Calculated properties

When NaCl (Fm-3m) is measured, the band gap is 8.6 eV (NaCl structure).
Task: estimate the PBE0 result for rock-salt NaCl (Fm-3m).
Answer: calculated band-gap energy 7.09 eV

Q: What does r²SCAN+rVV10 give for SrTiO3 (STO) (Imma) ((001)-plane biaxial strain: -2.4%, cell clamped out of plane) (remark: doubtful)?
A: The directional harmonic mean hole mass ⟨1/m_h*⟩⁻¹ is 1.454 m_e.

Task: estimate the PBE+D3(BJ) result for TiMoS4 (P-6m2).
Answer: ρ_calc 4.247 g/cc, nearest-neighbor distance averaged over all atoms 2.408 angstrom, a-axis lattice constant 3.217 angstrom, cell parameter along the c axis 11.87 angstrom and average distance from the Ti site to its 6 nearest neighbors 2.404 angstrom

Task: estimate the PET-OMat-S (machine-learned potential) result for InGaAlAs3 (P3m1).
Answer: second-order elastic constant C44 29.04 GPa, ν (Hill average) 0.258, Vickers hardness predicted by an empirical model 4.922 GPa, longitudinal acoustic velocity (polycrystalline average) 4.603 km s⁻¹, polycrystalline transverse sound velocity 2.629 km s⁻¹ and θ_D^el 295.1 K